Computed values

According to r2SCAN, Zr substituting for Hg in β-HgS [F-43m] (1 in 16) has a lattice constant a of 5.982 Å, a mean distance from the doped site to its 4 nearest neighbours of 2.440 Å and a change in volume per atom of 2.227 %.

At the SevenNet-0 (machine-learned potential) level, a neutral native copper interstitial in kaliochalcite (KH3Cu2S2O10) (36-atom cell, from the pure elements) shows a defect formation energy of 0.85 eV.